Computed values

Q: What does r²SCAN give for a (110)-oriented surface of tetragonal TiNb2Ru3 (P4/mmm, No. 123) (film thickness 8.6 Å)?
A: The specific surface energy is 2.38 J m-2.